Calculated properties

K3DyAs2S8 (C2/c), (11-1) surface, ending in half a plane of K over K and S | r²SCAN+rVV10 | surface energy σ 0.28 J m-2
Ca5(AsO4)3F (P-1), (100) surface, ending in half a plane of Ca over O | r2SCAN | surface energy σ 0.68 J m-2
Y2FeCrO6 (P21/c), (111) surface, ending in O over 3 O | r²SCAN+U | surface energy σ 1.51 J m-2
(1 0 0)-oriented silver indium diphosphate surface (P2₁/c), O-terminated, with O and P beneath | r2SCAN | surface energy σ 0.54 J m-2
(1 1 1)-oriented CaIr₂B₂ surface (Fddd), Ca-terminated, with B beneath | r2SCAN | surface energy σ 1.55 J m-2
(011̄2)-oriented Ti₄C₃N surface (R3̄m), terminated by a half layer of CN, with 2 Ti beneath | r2SCAN | surface energy σ 3.08 J m-2
(1 1 0)-oriented CaMgGe₂O₆ surface (C2/c), O-terminated, with Mg beneath | r2SCAN | surface energy σ 0.93 J m-2
Hf2Ni3Si4 (Cmce), (010) surface, ending in Ni over Si | r2SCAN | surface energy σ 2.09 J m-2
(1 1 1)-oriented Ba₄MnTaO₈ surface (Cmmm), O-terminated, with 2 Ba beneath | r²SCAN+U | surface energy σ 0.88 J m-2
Rb2C6O4Br2·2H2O (P21/c), (11-1) surface, ending in Br (out of BrH) over half a plane of Rb2O2, H (out of BrH) and OH | r²SCAN+rVV10 | surface energy σ 0.26 J m-2
(1 1 1)-oriented double perovskite NiMnSc₂O₆ surface, terminated by 3 O, with 2 O beneath | r²SCAN+U | surface energy σ 1.49 J m-2
Dy₂O₂(CN₂) (P3̄m1), (101̄0) surface plane, terminated by a half layer of CN₂, with DyO beneath | r2SCAN | surface energy σ 1.21 J m-2
(0 1 0)-oriented Y₃Au surface (Pnma), Y-terminated, with YAu beneath | r2SCAN | surface energy σ 1.08 J m-2
(0 1 1)-oriented C₈H₄₀N₄O₁₆P₄ surface (P2₁/c), terminated by H (out of 4 H), with CH₂ (out of CH₃O₂), H (out of HN), a half layer of H, H, C, N (out of HN), HO₂ (out of CH₃O₂), 2 H, H, 3 H (out of 4 H) and CO beneath | r²SCAN+rVV10 | surface energy σ 0.21 J m-2
(101̄0)-oriented SrInSn surface (P6₃/mmc), terminated by 0.5 Sr (out of 2 Sr), with In (out of InSn), Sn (out of InSn), 1.5 Sr (out of 2 Sr) and InSn beneath | r2SCAN | surface energy σ 0.77 J m-2
(0 1 0)-oriented scandium(III) sulfide surface (C2/m), ScS₂-terminated, with Sc₂S₂ beneath | r2SCAN | surface energy σ 0.58 J m-2